First-principles data

Task: estimate the optB88-vdW result for HfZrSn<sub>2</sub>O<sub>8</sub> (hafnium zirconium tin oxide) (space group P-1) (remark: doubtful: it includes the strain energy of another functional's geometry).
Answer: mixing enthalpy with respect to C2/m HfZr<sub>3</sub>O<sub>8</sub> and C2/m HfSn<sub>3</sub>O<sub>8</sub> 20.36 meV atom⁻¹